Calculated properties

At the PET-MAD-S 1.6 (machine-learned potential) level, Pd₂ScZn₂ (C2/m, no. 12) shows a formation energy of -0.6 eV per atom.
According to rVV10, SnIn2Se4 (R-3m) has an elastic constant C33 of 45.47 GPa, an elastic constant C44 of 10.06 GPa and a Poisson's ratio (Hill average) of 0.341.
At the r2SCAN+rVV10 level, PbCd₃Te₄ (Pmm2, no. 25) shows a hole mass (harmonic mean over directions) of 0.715 m_e.
At the GGA-PBEsol level, CsSbCl6 (R-3) (+2.4% biaxial strain in the (0001) plane) shows an energy relative to the unstrained cell of 1.252 meV/atom and a mean in-plane stress, positive in tension of 0.254 GPa.